First-principles data

Cd3MnS3Se (Amm2), -1% biaxial strain in the (001) plane by TASK => magnetic moment 0.62 μ_B/atom
InSc3O6 (Cm), on the lattice of InGa3O6 by GGA-PBEsol (remark: doubtful) => average electron effective mass 0.78 m0
SrLaPSe (R3m) by GGA-PBEsol => bulk modulus B 58 GPa
rhenium molybdenum oxide ReMo$_3$O$_{12}$ (Im-3m) by PET-OMat-S (machine-learned potential) => lowest zone-centre optic mode frequency (negative when imaginary) -116.5 cm⁻¹
ordered Ga$_{0.2}$Al$_{0.8}$N (Imm2) by r²SCAN => bulk modulus B 209 GPa
hcp In (P63/mmc) by M06-SX => N(E) within ~0.2 eV of E$_F$ 0.359 states/eV per atom, avg. Fermi velocity v$_F$ 16.80 10⁵ m/s
Zr$_7$Mo intermetallic (P4/mmm) by r²SCAN => N(E) within ~0.2 eV of E$_F$ 1.494 states/eV per atom
NaIBr2 (R-3m) by PET-OMat-S (machine-learned potential) => bulk modulus B 11 GPa
Hg$_4$AgAl$_3$ intermetallic (P4/mmm) by AM05 => N(E) within ~0.2 eV of E$_F$ 0.339 states/eV per atom
GeW$_4$Se$_{10}$ (P-3m1) by HSE => N(E) within ~0.4 eV of E$_F$ 0.292 states/eV per atom
cesium aluminum sulfide CsAlS$_2$ (C2/c) by HSE => formation energy from the elements -1.47 eV atom⁻¹
ordered Sn$_{0.2}$Ge$_{0.8}$Se (Immm) by PET-OMat-S (machine-learned potential) => volume 23.8 Å³ per atom